First-principles data

According to HISS, a dangling bond on a Ga atom back-bonded to two As and one O, near the interface between Al2O3 and In0.5Ga0.5As(001) terminated by cations (0.5 Å into the In0.5Ga0.5As from interface 1, the upper cation-terminated (001) face of In0.5Ga0.5As against Al2O3, total charge +1, reaction: Ga-H + H on an anion → bare Ga + H2) (remark: one path at one site in one model; not checked against measurements) has an energy of the initial state relative to the neutral dangling bond alone, H2 in the gas and a hole at the valence edge of In0.5Ga0.5As of -1.75 eV, an energy of the transition state relative to the neutral dangling bond alone, H2 in the gas and a hole at the valence edge of In0.5Ga0.5As of -0.84 eV and an energy of the final state relative to the neutral dangling bond alone, H2 in the gas and a hole at the valence edge of In0.5Ga0.5As of -1.00 eV.